Calculated properties

Task: estimate the DFT-PBEsol result for YNi5 (space group P6/mmm) (+3% biaxial strain in the (0001) plane).
Answer: magnetic moment 0.20 Bohr magnetons per atom

Task: estimate the DFT-PBEsol result for In2AlNAs2 (space group P3m1).
Answer: ρ 5.316 g/cm^3, nearest-neighbor distance averaged over all atoms 2.322 Å, length of lattice vector a 3.929 Å, c-axis length 9.825 Å and average nearest-neighbor distance at the 4-coordinate N site 2.289 Å

Q: What does DFT-PBE give for HfSiC2 (space group P3m1)?
A: The second-order elastic constant C13 is 97.66 GPa, the second-order elastic constant C33 is 360.9 GPa, the second-order elastic constant C44 is 15.67 GPa and the Hill-averaged Poisson ratio is 0.361.

Q: What does DFT (LDA) give for LiGaO2 (space group P4/mmm) (-1.6% strain applied along the [001] axis)?
A: The me* is 0.22 m_e.

Task: estimate the LAK result for Cs2CdPbBr6 (space group Fm-3m) (-1% biaxial strain in the (001) plane).
Answer: orientationally averaged effective hole mass (harmonic average) 0.528 m_e

Q: What does PBEsol+D3 give for GeSi2C2Sn (space group Imm2)?
A: The average DOS within approximately ±0.2 eV of the Fermi level is 0.256 states/eV per atom.

Q: What does optB88-vdW give for Ba3Ti2SnO9 (space group P4/mmm) (pressure: 8 GPa) (remark: doubtful)?
A: The orientationally averaged effective hole mass (harmonic average) is 1.182 m_e.

Task: estimate the DFT-r2SCAN result for Al6MoO12 (space group R-3) (+3.38% [11-20]/[1-100] shear strain) (remark: doubtful).
Answer: orientationally averaged effective hole mass (harmonic average) 1.010 m_e

Q: What does DFT-PBE give for VCoAg (space group Imm2) (+3% biaxial strain in the (001) plane) (remark: doubtful)?
A: The length of lattice vector a is 3.055 Å, the b-axis length is 3.211 Å, the c-axis length is 8.735 Å, the ρ is 8.440 g/cm^3, the nearest-neighbor distance averaged over all atoms is 2.512 Å and the minimum distance from Co to its nearest neighbors is 2.433 Å.

Task: estimate the PET-OMat-S+D3(BJ) (machine-learned potential) result for Sn2Ge2S7Se (space group P3m1).
Answer: volume per atom 21.6 Å3/atom

Task: estimate the DFT-PBEsol result for Sn2ScTaO6 (space group Fm-3m).
Answer: volume per atom 13.2 Å3/atom

Task: estimate the DFT-PBE result for InSb (space group P-6m2).
Answer: average DOS within approximately ±0.2 eV of the Fermi level 0.530 states/eV per atom